AlGaIn2S6 in R3, rhombohedral by MACE-MPA-0 (machine-learned potential) => lowest ω_opt(Γ) (< 0 if imaginary) 66.33 cm⁻¹
SiTi in Fm-3m, -1.5% biaxial strain in the (001) plane by GGA-PBEsol => lowest ω_opt(Γ) (< 0 if imaginary) 400.1 cm⁻¹
WS2, 2D sheet, -2% biaxial strain in its plane by SevenNet-0+D3(BJ) (machine-learned potential) => lowest ω_opt(Γ) (< 0 if imaginary) 214.5 cm⁻¹
SnSSe in P63mc, +1.5% biaxial strain in the (0001) plane, other dimensions held by PBE+D3 => lowest ω_opt(Γ) (< 0 if imaginary) 22.35 cm⁻¹
Zr2NbO6 in Immm, orthorhombic by GGA-PBE => lowest ω_opt(Γ) (< 0 if imaginary) 104.5 cm⁻¹
GeSi5 in Imm2, orthorhombic, +2% uniaxial strain along [001] by GFN1-xTB (tight binding) => lowest ω_opt(Γ) (< 0 if imaginary) 101.3 cm⁻¹
Al2CoTi in R-3m, rhombohedral by PET-OMat-S (machine-learned potential) => lowest ω_opt(Γ) (< 0 if imaginary) 90.48 cm⁻¹
ordered Cd0.5Zn0.5Se in P6_3mc, hexagonal, +1.5% biaxial strain in the (0001) plane by PET-OMat-S (machine-learned potential) => lowest ω_opt(Γ) (< 0 if imaginary) 32.75 cm⁻¹